With rev-vdW-DF2, we obtain for the reaction CCHCCHO* → CCHCCO* + H* on Ru(10-15) (remark: this method missed its lab check) an activation energy from the adsorbed reactant of 0.99 eV. With PBE0-D3(BJ)//ωB97X-D3(BJ), we obtain for the gas-phase ion-pair formation e⁻ + SeH(vinyl) → Se(vinyl)⁺ (rearranged) + H⁻ + e⁻ (remark: not checked against measurements; a ground state's spin is unsure) a thermochemical threshold at 0 K of 10.91 eV. With LAK on r²SCAN geometries, we obtain for an O atom (neighbours Ga at 1.84 Å (which has 3 O), Ga at 1.94 Å (5 O), Ga at 2.04 Å (5 O); 3.88 Å from the defect) at an O vacancy holding one H (charge 0; as H on metal; the missing O was bonded to 3 In and 1 Ga; nearest metals Ga at 1.8 Å, In at 2.2 Å, In at 2.4 Å, In at 2.8 Å and Ga at 3.0 Å) in amorphous In-Ga oxide (In:Ga = 1:2) (remark: a learned potential made the glass; this form is never the stable one in HSE06) a Ns↑ − Ns↓ in the atom's PAW sphere of 0.008 electrons and an α minus β p-electron population in the atom's PAW sphere of 0.084 electrons. Calculations on the reaction of the silicon oxynitride model cluster Si(NHSiH3)(OSiH3)(OH)-NHSiH3 with aqueous F⁻ to break the Si–N bond (3 added explicit waters, c(etchant) = 1 mol/L, along the associative path) with r²SCAN-D4/SMD//B3LYP-D4 (remark: this method missed its lab check) yield a ΔG of the reactant complex vs. separated reactants (25 °C) of 15.2 kJ mol⁻¹, a G_rel of the 1st TS (forming Si–F bond, 25 °C, zero at separated reactants) of 37.3 kJ mol⁻¹, a relative Gibbs energy of intermediate 1 (adduct, 25 °C, separated reactants = 0) of 17.6 kJ mol⁻¹, a ΔG‡(TS2, H transfer) measured from the separated reactants at 25 °C of 50.8 kJ mol⁻¹, a Gibbs free energy of the second intermediate (adduct) relative to the separated reactants at 25 °C of 48.9 kJ mol⁻¹ and a ΔG(TS3, Si–N cleavage + H transfer) vs. separated reactants at 25 °C of 46.4 kJ mol⁻¹. Calculations on an O atom (bonded to 1 In and 2 Ga; 2.85 Å from the defect) at an O vacancy (charge +2; the missing O was bonded to 2 In and 2 Ga; nearest metals In at 2.2 Å, Ga at 2.2 Å, Ga at 2.3 Å, In at 2.4 Å and In at 3.0 Å) in amorphous oxide with a metal composition of In:Ga:Zn = 3:2:1 with LAK on r²SCAN geometries (remark: such values missed their lab check; a learned potential made the glass; includes a lasting rearrangement of the glass) yield a ¹⁷O quadrupolar coupling constant C_Q of 4.16 MHz. Calculations on an intermediate of the gas-phase reaction Hf(CH3O)(MeCp)2(CH3) + cyclo[OSiH2OSiH2] → Hf(OSiH2OSiH2OCH3)(MeCp)2(CH3) (singlet, with both the old and the new bonds; second reactant: a molecular model of a siloxane ring of two Si; surface modeled: silica) with r²SCAN-D4//ωB97X-D3(BJ) (remark: not checked against measurements) yield a relative enthalpy at 298 K (vs. separated reactants) of -88.6 kJ mol⁻¹. Calculations on the reactant complex of the gas-phase ligand exchange WOCl4 + Al(C2H5)3 → WO(C2H5)Cl3 + Al(C2H5)2Cl (singlet) with PW6B95-D3(BJ)//ωB97X-D3(BJ) (remark: not checked against measurements) yield a relative enthalpy at 298 K (vs. separated reactants) of -58.5 kJ mol⁻¹. With r²SCAN + Boltzmann transport with a constant mean free path, we obtain for L21 Pd2HfAl (r²SCAN geometry) (remark: this method missed its lab check; the lattice has imaginary phonons at 295 K in one or more functionals; the bands' parts of the mean Hall coefficient nearly cancel, so unequal scattering could change even its sign) a Hall carrier density at 295 K from the absolute value of the average Hall coefficient of 50.8 ×10²² cm⁻³ and a Hall mobility at 295 K divided by the mean free path in nm of 0.110 cm2/V·s. With B3LYP-D4/C-PCM, we obtain for the first intermediate in the aqueous cleavage of the Si-N bond of Si(NH2)2-NH in the ring Si(NH2)2NH(SiH2NH) (a cluster model of silicon nitride) by acid hydrolysis with H3O⁺ (3 further explicit waters, etchant at 1 mol/L, associative path; at this point: adduct) an internuclear distance of the scissile Si–N bond to the leaving group of 1.843 angstrom, a d(Si–O) of the new bond of 1.774 angstrom and an angle between the newly formed bond and the leaving-group bond of 94 deg. With ωB97M-V/SMD//B3LYP-D4, we obtain for the first transition state in the aqueous cleavage of the Si-Si bond of Si(SiH3)2(OH)-SiH3 (a cluster model of silicon) by OH⁻ with N(CH3)4⁺ (3 further explicit waters, etchant at 1 mol/L, its parts already together, associative path; at this point: Si-O forms) a Si–Si(leaving group) Wiberg bond index of 0.90, a central Si atomic charge (IAO) of 0.60 e, an IAO charge on the leaving Si of 0.29 e and a WBI of the forming Si–O bond of 0.13. Calculations on a single Mo adatom on Ta(110) with 0.25 ML Ni substituted into the top layer with transition-state theory on RPBE with PBEsol's prefactor (remark: not checked against measurements; the added element's arrangement is assumed) yield a hopping rate per path in the easiest direction at 25 °C of 3e-12 s⁻¹, a hopping rate per path in the easiest direction at 100 °C of 2.1e-07 s⁻¹, a hopping rate per path in the easiest direction at 250 °C of 0.073 s⁻¹ and a hopping rate per path in the easiest direction at 400 °C of 86 s⁻¹. With RPBE//rev-vdW-DF2, we obtain for SiBr3CH3* → SiBr2CH3* + Br* on the Si-terminated C54-TiSi2(111) surface (remark: the reactant is unbound in this method, so this means little) an activation energy from the adsorbed reactant of 0.77 eV.